Simulation summary

HSE run on Sn2Si3C2Ge3 (C2), Fe substituting for Sn, 1 in 6 (remark: doubtful: it includes the strain energy of another functional's geometry) finished: energy of substitution = 0.46 eV